Computed values

5-layer stack of WSe2 in AbA CaC AbA BcB CaC stacking, stacking notation starts at the bottom, capitals mark anions | LDA (remark: not checked against measurements) | calculated E_gap: 0.94 eV
(Ca, Mo) co-doped monoclinic ZrO2 (P21/c) with 3.12% Ca and 3.12% Mo on the cation sites, fully relaxed Zr30CaMoO64 supercell, one special quasi-random structure | HSE06 on r²SCAN+rVV10 geometries (remark: not checked against measurements) | calculated E_gap (counting any defect levels): 3.03 eV
HfO2 in the polar orthorhombic Pca2_1 structure with W replacing 12.5% of the cations and 6.25% of the cation sites left empty for charge compensation, fully relaxed at zero stress, one Hf26W4O64 special quasirandom structure, uniform switching path that exchanges the polar and spacer layers | HSE06 on r²SCAN+rVV10 geometries | calculated E_gap (at the transition state): 4.28 eV
gallium-doped ZrO2, monoclinic P21/c polymorph, 6.25% cation-site substitution, 1.56% of O sites vacant as compensation, lattice-matched to the polar phase's (001) plane under -1% biaxial strain, own minimum-energy orientation, cation disorder from a single Zr30Ga2O63 SQS | HSE06 on r²SCAN+rVV10 geometries (remark: not checked against measurements) | calculated E_gap (counting any defect levels): 5.23 eV
rocksalt MgO with 2 Mg replaced by Be in a supercell of 16 formula units, (111)-oriented film epitaxially constrained to the NbN lattice, one special quasirandom structure, space group P1 | HSE06 on r²SCAN+rVV10 geometries (remark: not checked against measurements) | calculated E_gap: 5.38 eV
layered hexagonal phase of GaN with a lanthanum cation fraction of 4.17%, constrained to stay flat, fully relaxed Ga46La2N48 supercell, one special quasi-random structure | PBEsol (remark: the same calculation in HSE06 missed its lab check) | calculated E_gap (counting any defect levels): 1.28 eV
rutile-based superlattice of TiO2 and HfO2 layered parallel to the (001) plane, 7 and 1 cation planes in turn, stress-free, space group Pmna | LDA (remark: not checked against measurements) | calculated E_gap: 1.95 eV
perovskite-type SrTiO3/SrZrO3 superlattice with (111) interfaces, 3/1 cation-plane stacking, zero stress, P-1 symmetry | DD-PBE0 on r²SCAN+rVV10 geometries (remark: not checked against measurements) | calculated E_gap: 3.82 eV
antipolar Pbca HfO2 co-doped with 3.12% Gd and 3.12% Sc on the cation sublattice and charge-compensated by 1.56% vacancies on the O sublattice, fully relaxed Hf30GdScO63 supercell, one special quasi-random structure | HSE06 on r²SCAN+rVV10 geometries (remark: not checked against measurements; 4f levels left out) | calculated E_gap (counting any defect levels): 5.50 eV
wurtzite AlN containing 16.7 at.% scandium relative to total cations, zero pressure, single Al40Sc8N48 SQS realization, uniform (no nucleation or domain walls) switching through the layered hexagonal structure | HSE06 on r²SCAN+rVV10 geometries | calculated E_gap (at the transition state): 3.52 eV
Pb-substituted Ruddlesden-Popper Sr3Ti2O7 (4 Pb on Sr sites per 2 f.u.), lowest-energy configuration found, relaxed to zero stress, space group C2/m | HSE06 on r²SCAN+rVV10 geometries (remark: not checked against measurements; functionals give different space groups) | calculated E_gap: 3.61 eV
antipolar Pbca-ZrO2 with 3.12% of the host cations replaced by strontium and 1.56% of the oxygen sites left vacant to compensate, lattice-matched to the polar phase's (001) plane under 0% biaxial strain, own minimum-energy orientation, cation disorder from a single Zr31SrO63 SQS | LDA (remark: not checked against measurements) | calculated E_gap (counting any defect levels): 3.68 eV
a bilayer of α-In2Se3 (fourfold side up) on α-In2Se3 (fourfold side down) in AbBcA BaCcB stacking, at +4% biaxial strain, sites lettered from the bottom, anions in capitals | rev-vdW-DF2 with spin-orbit coupling (remark: not checked against measurements; rough, as the gap is nearly or fully closed) | calculated E_gap: 0.04 eV
layered hexagonal (held flat) Al0.67Sc0.33N with Y on 16.7% of the cation sites, stress-free, one quasi-random Al24Sc16Y8N48 cell | LDA (remark: the same calculation in HSE06 missed its lab check) | calculated E_gap (counting any defect levels): 0.92 eV
tetragonal (P42/nmc) HfO2 with La on 12.5% of the cation sites and F on 6.25% of the anion sites, stress-free, one quasi-random Hf28La4O60F4 cell | PBEsol (remark: not checked against measurements; the tetragonal cell is distorted, and is tetragonal only on average) | calculated E_gap (counting any defect levels): 4.17 eV
polar orthorhombic ZrO2 (space group 29) with cation-site Gd at 6.25% and compensating O vacancies on 1.56% of the O sublattice, (111) epitaxial film, biaxial strain of +2%, alloy modelled by one Zr30Gd2O63 SQS, spatially uniform switching where the spacer layers turn polar and the polar layers turn into spacers | HSE06 on r²SCAN+rVV10 geometries (remark: 4f levels left out) | calculated E_gap (at the transition state): 5.38 eV
rock salt Al0.75Sc0.25N with P on 8.33% of the anion sites, fully relaxed Al36Sc12P4N44 supercell, one special quasi-random structure | HSE06 on r²SCAN+rVV10 geometries (remark: this method missed its lab check) | calculated E_gap (counting any defect levels): 1.98 eV
polar orthorhombic (Pca21) Hf0.5Zr0.5O2 with Ga on 6.25% of the cation sites and compensating vacancies on 1.56% of the O sites, clamped to the polar phase's (111) plane at 0% biaxial strain, in its own lowest orientation, one quasi-random Hf15Zr15Ga2O63 cell | PBEsol (remark: not checked against measurements) | calculated E_gap (counting any defect levels): 3.57 eV
wurtzite AlN containing 25 at.% scandium relative to total cations, (0001)-oriented film at -1% biaxial strain, single Al36Sc12N48 special quasirandom structure | r²SCAN+rVV10 (remark: the same calculation in HSE06 missed its lab check) | calculated E_gap (counting any defect levels): 4.08 eV
cobalt-doped Hf0.5Zr0.5O2, monoclinic P21/c polymorph, 6.25% cation-site substitution, 3.12% of O sites vacant as compensation, fully relaxed Hf15Zr15Co2O62 supercell, one special quasi-random structure | HSE06 on r²SCAN+rVV10 geometries (remark: not checked against measurements) | calculated E_gap (counting any defect levels): 4.40 eV
monoclinic (P21/c) HfO2 with Sc on 9.38% of the cation sites and P on 9.38% of the cation sites, stress-free, one quasi-random Hf26Sc3P3O64 cell | LDA (remark: not checked against measurements) | calculated E_gap (counting any defect levels): 3.87 eV
tetragonal-phase HfO2 with space group P42/nmc, fully relaxed cell | HSE06 on r²SCAN+rVV10 geometries | calculated E_gap: 6.36 eV
anatase TiO2 co-doped with 2 Sb on Ti and 2 N on O sites per 8 formula units, lowest-energy config. found, stress = 0, s.g. Pmm2 | LDA (remark: not checked against measurements) | calculated E_gap: 1.44 eV
AlN:Mg,Sn (12.5 and 12.5 cat%, respectively), layered hexagonal structure with the layers fixed flat, fully relaxed Al36Mg6Sn6N48 supercell, one special quasi-random structure | HSE06 on r²SCAN+rVV10 geometries (remark: this method missed its lab check) | calculated E_gap (counting any defect levels): 3.01 eV